Computed values

* Sr2In2S5 (space group Ima2): SevenNet-0 (machine-learned potential) volume 26.7 Å^3/atom
* ZrAu5Ag2 (space group I4/mmm): PBEsol volume 17.4 Å^3/atom
* monoclinic Co2Pt3Ni3 (space group Pm): PBEsol volume 12.3 Å^3/atom
* body-centered cubic Ar: PBEsol+D3(BJ)-ATM volume 41.6 Å^3/atom